## MgNiSiO4 (Imma)
r2SCAN+U results
shear modulus μ: 120 GPa
Young's modulus: 301 GPa

## Sr₃In₄Pb (Cmcm)
r2SCAN+rVV10 results
mean atomic volume: 31.0 Å³ per atom

## Ba₂₄Hf₅VO₃₆ (P-1)
DFT-r2SCAN results
remark: the magnetic order is undecided
largest site-resolved magnetic moment: 0.77 μ_B
magnetic polarization J: 0.01 T
energy gain of the FM state over the most stable alternative spin configuration: 0.0 meV per magnetic atom

## Ag₃AsSe₃ (R3c)
DFT-r2SCAN results
r2SCAN electronic dielectric constant: 9.62

## V₃GaC (Cmcm)
r2SCAN+rVV10 results
theoretical density: 6.55 g cm⁻³
cohesive energy per atom: 5.61 eV per atom
density of states at the Fermi level: 0.539 per eV per atom

## molybdenum tetraphosphide (MoP₄) (C2/c)
DFT-PBEsol results
bulk modulus K: 147 GPa

## Y2ThCo (Pnma), (021) surface
DFT-r2SCAN results
surface energy per unit area: 1.13 J/m2

## Y2RuZn4 (P4/nmm)
DFT-r2SCAN results
mean atomic volume: 18.0 Å³ per atom

## tetraphosphorus hexaoxide (P₄O₆) (P2₁/m)
r2SCAN+rVV10 results
formation enthalpy: -1.63 eV per atom
expt.: formation enthalpy -1640 kJ/mol (monoclinic, 298 K)

## AgTaWO₆ (Ima2)
r2SCAN+rVV10 results
theoretical energy band gap: 2.54 eV

## dithallium tritelluride (Tl₂Te₃) (C2/c)
r2SCAN+rVV10 results
theoretical density: 7.84 g cm⁻³
energy above the lowest-energy combination of other phases: -3 meV/atom
cohesive energy per atom: 2.65 eV per atom
expt.: Tl2Te3 (monoclinic, Cc): density 7.988 g/cm³ (X-ray density, X-ray diffraction)

## (100) Fe₂Ge₃O₈ surface (C2/m), on: cation
r2SCAN+U results
O adsorption energy at a metal or metalloid cation site: 2.50 eV

## Ge₃Si (P-4m2), rhodium atom occupying a silicon lattice site
the study of a defect (r2SCAN, against HSE06's band edges) results
E_f(defect) at E_F = (E_V + E_C)/2 for the most favorable chemical potentials: 2.23 eV
ΔH_f of the defect at E_F = E_VBM + E_g/2 on its energetically preferred site, in its most favorable growth limit: 2.23 eV

## (331) Ti₆Rh₇Ga₁₆ surface (Fm-3m)
DFT-r2SCAN results
surface energy per unit area: 1.48 J/m2

## HgGeSe (Imm2)
r2SCAN+rVV10 results
mean atomic volume: 27.0 Å³ per atom

## Er3S4 (Cmmm)
DFT-r2SCAN results
remark: 4f moments left out
magnetic moment: 0.00 μB/atom